Calculated properties

overlayer of CH3C on Al-terminated NiAl(100), simulation cell of 1.0 nm² in the surface plane by optB88-vdW//rev-vdW-DF2 (remark: not checked against measurements) -> mean formation energy per adsorbate (7.0 per nm², against CH4(g) and H2(g)) 1.90 eV, mean formation energy per adsorbate (8.0 per nm², against CH4(g) and H2(g)) 1.94 eV